DFT results

| compound | space group | system | method | remark | electron affinity χ [eV] |
|---|---|---|---|---|---|
| Al2BAs3 | Imm2 | (010) surface, 5.7 Å film | HSE12 | - | 4.15 |
| BiSb3S2Te4 | Pm | sheet, 1 layer | TASK | doubtful | 3.68 |